Simulation summary

With HSEsol, we obtain for monoclinic ordered BiSI0.5Cl0.5 (space group Pm, No. 6) (remark: doubtful: it includes the strain energy of another functional's geometry) an energy of mixing from BiSCl and BiSI in the P3m1 structure of 0.361 meV/atom. Calculations on trigonal ordered BiSI0.75Cl0.25 (space group P3m1, No. 156) with r2SCAN+D4 (remark: doubtful: it includes the strain energy of another functional's geometry) yield an energy of mixing from BiSCl and BiSI in the P3m1 structure of 2.745 meV/atom.